First-principles data

Crystal	Case	Theory	Remark	Effective formation energy (stoichiometric bulk reference, 300 °C) [eV]
adsorbed Al atom on the Al termination of D0_22-ordered Al<sub>3</sub>Hf(112)	as-cleaved surface cell kept, top atoms shifted to the lowest minimum found	r2SCAN	not checked against measurements; uses lower magnetic states in which it wasn't relaxed	0.54